Simulation summary

HfSnS2Se2 [Pm], sheet, 1 layer / LDA (remark: doubtful: it includes the strain energy of another functional's geometry) / ΔH_f -0.85 eV/atom
Pt, (111) film, about 14 Å thick, with Au for the outermost Pt / WC / work function Φ 5.43 eV
Sr4Hf3NbO12 [P-1] / PBEsol / theoretical density 7.313 g/cc / mean nearest-neighbour distance 2.142 angstrom / a-axis length 5.727 angstrom / lattice parameter b 5.740 angstrom / c 8.088 angstrom / avg. distance from Hf to its 6 NNs 2.069 angstrom
AgFeAs [P4/nmm] / PBE (remark: doubtful: it includes the strain energy of another functional's geometry) / ΔH_f 0.12 eV/atom
Pb3Cd2Se5 [C2/m], (010) surface plane, 6.0 Å thick film / r2SCAN / computed min. direct gap 1.628 eV
Hf2ZrS3Se3 [P3m1], Sb incorporated on the S sublattice (site 3 of 3), site fraction 1/12 / PBE+D3(BJ) / computed E_LUMO − E_HOMO 0.000 eV
Sr2ZrTiO6 [I4/m], La substituting for Sr, 1 in 8 / r2SCAN / a-axis length 5.651 angstrom / c 8.128 angstrom / ⟨d_NN⟩ (dopant site, 12-fold coordination) 2.797 angstrom / relative change in volume per atom 0.217 %
Si5C4Ge [Cm], Bi incorporated on the Si sublattice (site 2 of 5), site fraction 1/15 / SevenNet-0 (machine-learned potential) / ΔE_sub 3.73 eV
Cd2AsI [P3m1], 2D sheet, layer count 1 / r2SCAN+D3(BJ) (remark: doubtful: it includes the strain energy of another functional's geometry) / ΔH_f -0.31 eV/atom
TiPdSi2 [Pmc2_1], (010) surface plane, 4.8 Å thick film / optB88-vdW / electron affinity 4.52 eV
GeSb2Se4 [R3m] / LDA (remark: doubtful: the gap is so narrow that the bands may be inverted) / hole effective mass (harmonic mean over directions) 0.114 m₀
TiGeO4 [P-421m], (001) surface, 11.8 Å film / SevenNet-l3i5 (machine-learned potential) / specific surface energy 1.88 J/m²
BaReO3 [P6_3/mmc] / PBEsol / a-axis length 5.670 angstrom / c 5.294 angstrom / theoretical density 8.370 g/cc / mean nearest-neighbour distance 2.172 angstrom / avg. distance from Re to its 6 NNs 2.006 angstrom
β-Si3N4 [P6_3/m], (0001) surface plane, 5.9 Å thick film / PET-MAD-S 1.6+D3(BJ) (machine-learned potential) / specific surface energy 3.12 J/m²; vs experiment: Si3N4 (phase not stated): mean surface energy = 1.8 J/m² (clean powder surface)
WMoSi4 [Cmmm], (100) surface plane, 9.1 Å thick film / r2SCAN / density of states within about 0.2 eV of the Fermi energy 0.391 states/eV per atom
VSn2S3Se3 [Cm], 2D sheet, layer count 1 / r2SCAN+rVV10 / largest local magnetic moment (spin contribution) 1.229 Bohr magnetons